Simulation summary

* HCOOH* dissociation to HCOO* and H* on the Ru(10-15) surface at a Cp precoverage of 1.8 nm⁻², lateral cell area: 1.69 nm²: harmonic transition-state theory on r2SCAN+rVV10//rev-vdW-DF2 (remark: the same calculation in rev-vdW-DF2 missed its lab check on clean surfaces' barriers; any barrier to entering the layer is left out) common logarithm of the reaction probability per surface collision from the gas phase at 300 °C, layer blocking not included 0.0
* breakdown of Mo(C6H6)2* into Mo(C6H6)* and C6H6* on an Mo(321) surface carrying a preadsorbed H layer of 10.8 atoms per nm², lateral cell area: 1.67 nm²: harmonic transition-state theory on RPBE//rev-vdW-DF2 (remark: no saddle, and the path may rise further; may be too fast, as any rise to the separated fragments isn't counted) common logarithm of the reaction probability per surface collision from the gas phase at 300 °C, layer blocking not included -5.9